Calculated properties

PET-MAD-S 1.6+D3(BJ) (machine-learned potential) run on HgZn3S4 (space group P3m1) finished: elastic constant C44 = 20.70 GPa
PET-OMat-S (machine-learned potential) run on InGaNSb (space group R3m) finished: elastic constant C44 = 20.04 GPa, Poisson's ratio (Hill average) = 0.342, longitudinal speed of sound in a polycrystal = 3.846 km/s, transverse speed of sound in a polycrystal = 1.886 km/s, elastic Debye temperature = 223.7 K